According to HSE06, O interstitial near the polar-face interfaces of SiO2 on 4H-SiC, model 3 (5.6 Å into 4H-SiC from interface 1, Si face (0001) of 4H-SiC against SiO2, bonded to 1 C + 2 Si at charge +2 and to 4 Si at charge -2) (remark: one site in one model; one charge is only metastable; a charge may be bound only by the small cell; this method missed its lab check) has a thermodynamic transition level ε(0/-1) relative to the 4H-SiC valence band maximum of 3.59 eV, a 0/-1 charge-transition level with respect to the 4H-SiC CBM, positive below it of -0.46 eV, a (0/-1) charge transition level above the VBM of amorphous SiO2 of 6.03 eV and an E_c − E(0/-1), amorphous SiO2 of 1.44 eV.

At the r2SCAN level, a vacancy on the Si site near the Al2O3-on-4H-SiC(0001) interface (1.4 Å deep in 4H-SiC from interface 2, Al2O3 on the (000-1) C face, 4-fold C-coordinated site) (remark: one site in one model; a metastable level in HSE06; the defect moves or rebonds away from this site; includes a wider rearrangement of the stack; not converged with the cell's size; the same calculation in HSE06 missed its lab check) shows a thermodynamic transition level ε(+2/+1) relative to the 4H-SiC valence band maximum of 2.55 eV.